- In3AlSb2As2 (R3m): HSE06 hybrid DFT formation energy per atom -0.29 eV per atom
- HgN2 (C2/m): r2SCAN+rVV10+SOC mean atomic volume 22.2 A^3/atom
- infinite-layer CuO<sub>2</sub>Sr, +0.75% uniaxial strain parallel to [100]: PET-OMAD-S (machine-learned potential) mean atomic volume 13.0 A^3/atom
- orthorhombic Cr<sub>2</sub>FeAl intermetallic (No. 47): r2SCAN meta-GGA (remark: doubtful: it relaxed to a cell whose proportions differ from the given one's by over 8%) min. optical phonon freq. at Γ (imag. as negative) 186.3 cm-1